First-principles data

rhombohedral Al4C3 [R-3m], temperature: 300, grain: 1 by DFT-r2SCAN → κph ∥ c (300 K, BTE, r2SCAN) 28.26 W/m·K
HfCuRbSe3 [No. 63], temperature: 300 by DFT-r2SCAN → κph ∥ c (300 K, BTE, r2SCAN) 1.88 W/m·K
ordered CdTe0.2S0.8 [No. 82], temperature: 300 by DFT-r2SCAN → κph ∥ c (300 K, BTE, r2SCAN) 5.06 W/m·K
ordered SnSe0.5S0.5 [No. 14], temperature: 300 by r2SCAN+rVV10 → κph ∥ c (300 K, BTE, r2SCAN) 1.09 W/m·K
Mg2Zn3Se5 [C2], temperature: 300, grain: 20 by DFT-r2SCAN → κph ∥ c (300 K, BTE, r2SCAN) 12.81 W/m·K
Mg2Ge3O8 [No. 186], temperature: 300 by DFT-r2SCAN → κph ∥ c (300 K, BTE, r2SCAN) 9.42 W/m·K
CdCu2SiSeS3 [No. 31], temperature: 300 by DFT-r2SCAN → κph ∥ c (300 K, BTE, r2SCAN) 3.83 W/m·K
NdMoO4 [P21/c], temperature: 300 by DFT-r2SCAN → κph ∥ c (300 K, BTE, r2SCAN) 2.70 W/m·K
TiLa2O5 [No. 62], temperature: 300 by DFT-r2SCAN → κph ∥ c (300 K, BTE, r2SCAN) 2.00 W/m·K
BeZnO2 [No. 33], temperature: 300 by DFT-r2SCAN → κph ∥ c (300 K, BTE, r2SCAN) 23.98 W/m·K
InCu2BS4 [No. 121], temperature: 300 by DFT-r2SCAN → κph ∥ c (300 K, BTE, r2SCAN) 4.86 W/m·K
MgZn2P2 [P42/nmc], temperature: 300 by r2SCAN+rVV10 → κph ∥ c (300 K, BTE, r2SCAN) 2.11 W/m·K
chalcopyrite CdSnP2 [I-42d], temperature: 300 by DFT-r2SCAN → κph ∥ c (300 K, BTE, r2SCAN) 17.56 W/m·K [measured: thermal conductivity 14 W/(m K) (chalcopyrite, 300 K)]
Cu2ZnSiTe4 [I-4], temperature: 300 by DFT-r2SCAN → κph ∥ c (300 K, BTE, r2SCAN) 7.78 W/m·K
ordered In1.5Al0.5O3 [No. 146], temperature: 300 by DFT-r2SCAN → κph ∥ c (300 K, BTE, r2SCAN) 10.26 W/m·K
HfO2 (hafnium dioxide) [No. 60], temperature: 300 by DFT-r2SCAN → κph ∥ c (300 K, BTE, r2SCAN) 15.19 W/m·K [measured: HfO2 (phase not stated): thermal conductivity 1.14 W/(m K) (298 to 698 K)]